Computed values

r2SCAN meta-GGA predicts that Pr2MgFeO6 (C2/m) has a density of 6.47 g/cm³ and an energy above competing phases of -26 meV/atom.

r2SCAN+rVV10 gives PbIn2S4 (No. 62) a density of 6.04 g/cm³, an energy above competing phases of -7 meV/atom and a cohesive energy of 3.73 eV/atom. Experiment gives PbIn2S4 (monoclinic) a density of 5.5 g/cm³.

r2SCAN meta-GGA predicts that CuGaGeS4 (No. 82) has a density of 3.95 g/cm³, an energy above competing phases of 16 meV/atom and a cohesive energy of 3.75 eV/atom. Experiment gives CuGaGeS4 (tetragonal) a density of 3.88 g/cm³ (calculated from lattice parameters, X-ray).

r2SCAN meta-GGA predicts that In8BiAs7 (F-43m) has a density of 5.78 g/cm³, an energy above competing phases of 26 meV/atom, a cohesive energy of 2.92 eV/atom and a states at Fermi level of 0.00 per eV per atom.

r2SCAN meta-GGA gives LaIrO4 (No. 14) a density of 8.22 g/cm³, an energy above competing phases of 60 meV/atom and a cohesive energy of 5.77 eV/atom.

r2SCAN+rVV10 predicts that K2VS2F (No. 164) has a density of 2.97 g/cm³, an energy above competing phases of 24 meV/atom and a cohesive energy of 4.18 eV/atom.

r2SCAN+U predicts that Sr2Cu(PO4)2 (C2/m) has a density of 3.85 g/cm³ and an energy above competing phases of -9 meV/atom.

r2SCAN meta-GGA predicts that ZnBe3Se4 (No. 215) has a density of 4.57 g/cm³, an energy above competing phases of 25 meV/atom and a cohesive energy of 3.76 eV/atom.